Computed values

* Ca₂NiP₂ [No. 12]: DFT-r2SCAN real dielectric function ε1(633 nm) 6.0, dielectric loss factor ε″ at 633 nm wavelength 10